Computed values

According to r²SCAN, DyMnSi in #62 (remark: 4f moments left out) has a magnetic moment of 0.00 μB/atom.

According to r²SCAN, the (10-1) facet of AsGeV2 in #11 has a surface energy of 1.41 J/m^2.

According to r²SCAN, CrSiZr in #189 has a magnetic moment of 0.62 μB/atom.

According to r²SCAN, Cu2MnTe2 in #164 has a ρ_calc of 6.82 g cm⁻³ and a cohesive energy (E_coh) of 3.29 eV per atom.

According to r²SCAN, AgBBr4 in #82 has a mean atomic volume of 29.6 Å^3/atom.

At the r2SCAN+rVV10 level, the (110) facet of chalcopyrite CuGaSe2 shows a surface energy of 0.56 J/m^2.

At the r²SCAN level, Y2MgSnO6 in P21/c shows a bulk elastic modulus of 163 GPa.

At the r²SCAN level, Al4CoFe in #141 shows a bulk elastic modulus of 154 GPa.